According to PBEsol, TaWMo₂N₄ (P3m1) (uniaxially strained by -1% along [0001]) has a N(E) within ~0.2 eV of EF of 0.345 states/eV per atom, a strain energy of 2.406 meV per atom and a stress along the uniaxial loading direction (positive for tension) of -6.964 GPa. According to PBE, NbMoN₂ (P3̄m1) has a N(E) within ~0.2 eV of EF of 0.404 states/eV per atom. At the LDA level, a free-standing 2D crystal of Mo₃SnSe₈ shows a N(E) within ~0.2 eV of EF of 0.333 states/eV per atom. At the LDA level, InSbSeTe₂ (C2/m) shows a N(E) within ~0.2 eV of EF of 0.286 states/eV per atom. In the lab, CoPd (phase not stated) shows an ordered moment of 2 μB (for Co, neutron diffraction). At the rSCAN level, CoPd (Pm3̄m) shows a N(E) within ~0.2 eV of EF of 0.819 states/eV per atom, a mean Fermi velocity ⟨vF⟩ of 4.254 10⁵ m/s, a spin polarisation near the Fermi level of -79.34 % and a largest local spin magnetic moment μ_spin of 2.110 μB. At the PBE level, CuIn (R3̄m) shows a N(E) within ~0.2 eV of EF of 0.410 states/eV per atom and a ΔE relative to P4/mmm of 34.04 meV per atom. According to LDA, Hf₂ZrS₅Te (P3m1) (+2.4% (0001) biaxial strain) (remark: doubtful) has a N(E) within ~0.2 eV of EF of 0.129 states/eV per atom. According to PBE, TiNbO₄ (Cmmm) has a N(E) within ~0.2 eV of EF of 0.567 states/eV per atom. At the r²SCAN level, ordered Hf₀.₅Ti₀.₅Si (Pmc2₁) shows a N(E) within ~0.2 eV of EF of 0.249 states/eV per atom. At the PBEsol level, CdCuSSe (P3m1) (at 4 GPa) shows a N(E) within ~0.2 eV of EF of 0.555 states/eV per atom and a mean Fermi velocity ⟨vF⟩ of 3.883 10⁵ m/s. According to PBE, GeMoCSn (P3m1) has a N(E) within ~0.2 eV of EF of 0.364 states/eV per atom and a mean Fermi velocity ⟨vF⟩ of 3.953 10⁵ m/s. At the RPBE level, Re6PbGeC2 (P4/mmm) shows a N(E) within ~0.2 eV of EF of 0.974 states/eV per atom.